DFT results

1. rhombohedral Co₄Ti₃Zn (R3̄m, #166): r2SCAN meta-GGA mean atomic volume 12.7 Å3/atom